Computed values

rev-vdW-DF2 gives CH₃CH(CH₃)OH on Rh(111) at an initial Cp coverage of 1.9 nm⁻² (slab area 1.57 × 10⁻¹⁴ cm² per cell) a shortest bond from adsorbate O to surface Rh of 2.38 Å, a longest C-C bond length within the adsorbate of 1.52 Å and a C-O bond length within the adsorbate of 1.46 Å.